DFT results

PBEsol+D3(BJ) run on Mg2BeTe3 in Cc finished: harmonic mean of the directional hole effective masses = 0.406 mₑ